Computed values

a hydrogen-like model (on r2SCAN+rVV10's band mass) gives the Mg(In) defect in InAl2As3 (Cc) (remark: a hydrogen-like estimate) an acceptor ionization energy of 0.04 eV and a deepest defect transition level, from the nearer of the VBM and CBM of 0.04 eV.
r2SCAN+rVV10, against HSE06's band edges predicts that Au on Zn's site in MgZnTe2 (P-4m2) has an acceptor ionization energy of 0.88 eV and a deepest defect transition level, from the nearer of the VBM and CBM of 0.88 eV.
r2SCAN, against HSE06's band edges gives the Na(Hg) defect in ordered Mg0.75Hg0.25S (P-43m) an acceptor ionization energy of 0.91 eV, a deepest defect transition level, from the nearer of the VBM and CBM of 0.91 eV, a photon energy ħω_max at the maximum of the defect emission band of 1.49 eV and a classical energy barrier to non-radiative capture at the defect of 0.95 eV.
r2SCAN, against HSE06's band edges predicts that the Mg(Al) defect in ordered AlSb0.125As0.875 (F-43m) has an acceptor ionization energy of 0.46 eV and a deepest defect transition level, from the nearer of the VBM and CBM of 0.46 eV.
r2SCAN, against HSE06's band edges gives K on Ba's site in BaTm2O4 (Cmcm) (remark: 4f levels left out) an acceptor ionization energy of 1.12 eV and a deepest defect transition level, from the nearer of the VBM and CBM of 1.12 eV.
r2SCAN, against HSE06's band edges gives Sc vacancy in Sc3RhO6 (R-3) an acceptor ionization energy of 1.16 eV and a deepest defect transition level, from the nearer of the VBM and CBM of 1.89 eV.
a hydrogen-like model (on r2SCAN+rVV10's band mass) predicts that the Mg(Ga) defect in 4H-GaSe (remark: a hydrogen-like estimate) has an acceptor ionization energy of 0.06 eV and a deepest defect transition level, from the nearer of the VBM and CBM of 0.06 eV.
a hydrogen-like model (on r2SCAN+rVV10's band mass) gives the Li(Zn) defect in ordered Mg0.5Zn0.5SnAs2 (I-4) (remark: a hydrogen-like estimate) an acceptor ionization energy of 0.02 eV and a deepest defect transition level, from the nearer of the VBM and CBM of 0.02 eV.
r2SCAN, against HSE06's band edges gives the Zn(In) defect in bixbyite In2O3 (Ia-3) an acceptor ionization energy of 1.27 eV, a deepest defect transition level, from the nearer of the VBM and CBM of 1.27 eV, a photon energy ħω_max at the maximum of the defect emission band of 0.63 eV and a classical energy barrier to non-radiative capture at the defect of 0.14 eV.
a hydrogen-like model (on r2SCAN's band mass) predicts that the P(i) defect in Ca3SiO (Pnma) (remark: a hydrogen-like estimate) has an acceptor ionization energy of 0.00 eV and a deepest defect transition level, from the nearer of the VBM and CBM of 0.00 eV.
r2SCAN+rVV10, against HSE06's band edges gives the V(Cu) defect in KLa2CuSe4 (Cmcm) an acceptor ionization energy of 0.51 eV and a deepest defect transition level, from the nearer of the VBM and CBM of 0.51 eV.
r2SCAN, against HSE06's band edges gives the P(O) defect in CaO3 (Aea2) an acceptor ionization energy of 1.63 eV and a deepest defect transition level, from the nearer of the VBM and CBM of 1.63 eV.
r2SCAN+rVV10, against HSE06's band edges predicts that the S(i) defect in AgCd2AlTe4 (I-42m) has an acceptor ionization energy of 1.65 eV and a deepest defect transition level, from the nearer of the VBM and CBM of 0.18 eV.
r2SCAN, against HSE06's band edges gives the Na(Ca) defect in Ca2MgO3 (P-3m1) an acceptor ionization energy of 0.96 eV and a deepest defect transition level, from the nearer of the VBM and CBM of 0.96 eV.
r2SCAN, against HSE06's band edges predicts that the Si(Te) defect in CuAlTe2 (I-42d) has an acceptor ionization energy of 0.13 eV and a deepest defect transition level, from the nearer of the VBM and CBM of 0.84 eV.
a hydrogen-like model (on r2SCAN+rVV10's band mass) predicts that the Sc(Zr) defect in 1T-ZrS2 (P-3m1) (remark: a hydrogen-like estimate) has an acceptor ionization energy of 0.02 eV and a deepest defect transition level, from the nearer of the VBM and CBM of 0.02 eV.